Mo2 Nb1 Te8 W1 (space group P-6m2, No. 187), substitutional selenium on the tellurium site (site 1 of 4), sublattice concentration 1/32 by r2SCAN+rVV10 (remark: doubtful: the cells may differ in a second way, such as a distortion that only some of them made, so their differences needn't come from the stated change) → electronic density of states near the Fermi level (within about 0.4 eV) 0.305 states/eV per atom